Calculated properties

According to ωB97M-V//ωB97X-D3(BJ), the gas-phase dissociation IrCp(chd)⁺ → Ir(chd) + Cp⁺ (chd: 1,3-cyclohexadiene) (remark: not checked against measurements) has a dissociation energy at 0 K of 7.16 eV.

At the ωB97M-V//ωB97X-D3(BJ) level, the gas-phase dissociation HNEtMe⁺ → NEtMe + H⁺ (parent molecule: ethylmethylamine) (remark: not checked against measurements) shows a dissociation energy at 0 K of 9.31 eV.

At the ωB97M-V//ωB97X-D3(BJ) level, the gas-phase dissociation AlEtCl⁻ → AlCl + C2H5⁻ (remark: not checked against measurements) shows a dissociation energy at 0 K of 2.94 eV.

At the ωB97M-V//ωB97X-D3(BJ) level, the gas-phase dissociation Ir(allyl)(CO)2⁺ → Ir(allyl)(CO) + CO⁺ (remark: not checked against measurements) shows a dissociation energy at 0 K of 8.82 eV.

According to ωB97M-V//ωB97X-D3(BJ), the gas-phase dissociation WCp(CO)2(NO)⁻ → WCp(CO)2 + NO⁻ (remark: not checked against measurements; far from the other functionals; a ground state's spin is unsure) has a dissociation energy at 0 K of 4.37 eV.

At the ωB97M-V//ωB97X-D3(BJ) level, the unimolecular decomposition of the free AsOI cation to O + AsI⁺ (remark: not checked against measurements) shows a dissociation energy at 0 K of 3.90 eV.

According to ωB97M-V//ωB97X-D3(BJ), loss of O⁻ from gaseous ReO2F3⁻ to give ReOF3 (remark: not checked against measurements) has a dissociation energy at 0 K of 7.14 eV.

At the ωB97M-V//ωB97X-D3(BJ) level, the gas-phase dissociation GeMeI⁻ → GeMe⁻ + I (remark: not checked against measurements) shows a dissociation energy at 0 K of 3.35 eV.

According to ωB97M-V//ωB97X-D3(BJ), the gas-phase dissociation Co(EtCp)H⁺ (rearranged) → CoH⁺ + EtCp (remark: not checked against measurements) has a dissociation energy at 0 K of 4.00 eV.

According to ωB97M-V//ωB97X-D3(BJ), the gas-phase dissociation TiCl(OH)⁺ → TiCl + OH⁺ (remark: not checked against measurements) has a dissociation energy at 0 K of 10.79 eV.

According to ωB97M-V//ωB97X-D3(BJ), bond cleavage in gaseous SiCl3(NCO)⁻ yielding SiCl2(NCO)⁻ and a neutral Cl atom (remark: not checked against measurements) has a dissociation energy at 0 K of 2.49 eV.

According to ωB97M-V//ωB97X-D3(BJ), the gas-phase dissociation NiOI⁺ (rearranged) → NiO⁺ + I (remark: not checked against measurements; spin-contaminated; lacks the spin-orbit correction) has a dissociation energy at 0 K of 2.29 eV.